Calculations on a Zn atom (bonded to 4 O at 1.94 to 2.02 Å) (the lower in coupling of 2 such) in amorphous Ga-Zn oxide (Ga:Zn = 1:5) (defect-free, quenched sample 6) with HSE06 on r2SCAN geometries (remark: such values missed their lab check; a learned potential made the glass) yield a ⁶⁷Zn quadrupole coupling constant (C_Q) of 10.6 MHz.
With r²SCAN, we obtain for a Zn atom (bonded to 4 O at 1.92 to 2.04 Å) in a-In-Zn-O (cation ratio In:Zn = 1:5) (defect-free, quenched sample 5) (remark: such values missed their lab check; a learned potential made the glass) a ⁶⁷Zn quadrupole coupling constant (C_Q) of 23.1 MHz and a η_Q of 0.14.
Calculations on a Zn atom (bonded to 3 O and 1 H; to 4 O without the defect; 1.74 Å from the defect) at an O vacancy holding one H (charge +1; as H on metal; the missing O was bonded to 1 Ga and 3 Zn; nearest metals Zn at 1.7 Å, Zn at 2.1 Å, Ga at 2.7 Å, Zn at 2.7 Å and Ga at 3.5 Å) in amorphous phase of In-Ga-Zn-O with 1:3:6 cation stoichiometry with HSE06 on r2SCAN geometries (remark: such values missed their lab check; a learned potential made the glass) yield a ⁶⁷Zn quadrupole coupling constant (C_Q) of -16.3 MHz.
Calculations on a Zn atom (bonded to 4 O; 3.70 Å from the defect) at an O vacancy holding one H (charge -1; as H on metal; the missing O was bonded to 2 In and 1 Zn; nearest metals In at 1.8 Å, In at 1.9 Å, Zn at 2.2 Å, Ga at 3.3 Å and Zn at 3.5 Å) in a-InGaZnO₄ obtained at a quenching rate of 3 K ps⁻¹ with r²SCAN (remark: such values missed their lab check; a learned potential made the glass; it may ionize in a larger cell; metals trap two of the electrons, and in HSE06 such forms are almost never as stable as charge +1) yield a ⁶⁷Zn quadrupole coupling constant (C_Q) of -20.0 MHz and a η_Q of 0.71.
Calculations on a Zn atom (neighbours O at 1.93, 1.97, 2.23 and 2.35 Å; H at 1.66 Å; nearest metal Ga at 2.76 Å; 1.66 Å from the defect) at interstitial H (charge -1; as H on metal; nearest metals Zn at 1.7 Å, Ga at 1.8 Å, Zn at 2.6 Å, Ga at 2.7 Å and Zn at 2.7 Å) in a-Ga-Zn-O (cation ratio Ga:Zn = 1:1) with HSE06 on r2SCAN geometries (remark: such values missed their lab check; a learned potential made the glass; usually not the lowest form at this charge) yield a ⁶⁷Zn quadrupole coupling constant (C_Q) of -23.8 MHz and a η_Q of 0.86.
With HSE06 on r2SCAN geometries, we obtain for a Zn atom (bonded to 4 O; to 3 O without the defect; 2.75 Å from the defect) at interstitial H (charge +1; as a hydroxyl; nearest metals Zn at 2.3 Å, Zn at 2.4 Å, Ga at 2.5 Å, Zn at 2.8 Å and Zn at 3.0 Å) in a-Ga-Zn-O (cation ratio Ga:Zn = 1:2) (remark: such values missed their lab check; a learned potential made the glass) a ⁶⁷Zn quadrupole coupling constant (C_Q) of 40.9 MHz.
With r²SCAN, we obtain for a Zn atom (bonded to 4 O; 3.29 Å from the defect) at interstitial H (charge -1; as H on metal; nearest metals Zn at 1.7 Å, Zn at 1.8 Å, Zn at 2.4 Å, Zn at 3.0 Å and Zn at 3.3 Å) in a-In-Zn-O (cation ratio In:Zn = 1:3) (remark: such values missed their lab check; a learned potential made the glass; it may ionize in a larger cell; usually not the lowest form at this charge) a ⁶⁷Zn quadrupole coupling constant (C_Q) of 23.8 MHz and a η_Q of 0.31.
With r²SCAN, we obtain for a Zn atom (bonded to 4 O at 1.96 to 2.02 Å) in a-In-Zn-O (cation ratio In:Zn = 1:2) (defect-free, quenched sample 3) (remark: such values missed their lab check; a learned potential made the glass; the sign means little, as η is near 1) a ⁶⁷Zn quadrupole coupling constant (C_Q) of 11.3 MHz and a η_Q of 0.90.
Calculations on a Zn atom (bonded to 4 O; 3.31 Å from the defect) at an O vacancy with one H 2.1 Å away (charge -1; as H on metal; the missing O was bonded to 1 Ga and 3 Zn; the metals nearest to the vacant site are Ga at 1.5 Å, Zn at 1.7 Å, Zn at 1.8 Å, Zn at 2.0 Å and Zn at 3.3 Å) in amorphous phase of In-Ga-Zn-O with 1:1:2 cation stoichiometry with r²SCAN (remark: such values missed their lab check; a learned potential made the glass; it may ionize in a larger cell; metals trap two of the electrons, and in HSE06 such forms are almost never as stable as charge +1) yield a ⁶⁷Zn quadrupole coupling constant (C_Q) of -20.5 MHz and a η_Q of 0.48.
With r²SCAN, we obtain for a Zn atom (bonded to 4 O; to 5 O without the defect; 2.31 Å from the defect) at an O vacancy (charge +2; the missing O was bonded to 4 In and 1 Zn; nearest metals Zn at 2.3 Å, In at 2.4 Å, In at 2.4 Å, In at 2.5 Å and In at 2.8 Å) in a-In-Zn-O (cation ratio In:Zn = 2:1) (remark: such values missed their lab check; a learned potential made the glass; includes a lasting rearrangement of the glass) a ⁶⁷Zn quadrupole coupling constant (C_Q) of -10.0 MHz and a η_Q of 0.61.
Calculations on a Zn atom (bonded to 4 O at 2.00 to 2.07 Å) in amorphous phase of In-Ga-Zn-O with 3:1:1 cation stoichiometry (defect-free, quenched sample 5) with r²SCAN (remark: such values missed their lab check; a learned potential made the glass) yield a ⁶⁷Zn quadrupole coupling constant (C_Q) of 9.2 MHz and a η_Q of 0.49.
With HSE06 on r2SCAN geometries, we obtain for a Zn atom (bonded to 4 O; 2.53 Å from the defect) at interstitial H (charge +1; as a hydroxyl; nearest metals Ga at 2.3 Å, Zn at 2.5 Å, Ga at 2.7 Å, In at 2.7 Å and Ga at 3.0 Å) in amorphous phase of In-Ga-Zn-O with 3:2:1 cation stoichiometry (remark: such values missed their lab check; a learned potential made the glass) a ⁶⁷Zn quadrupole coupling constant (C_Q) of 25.9 MHz.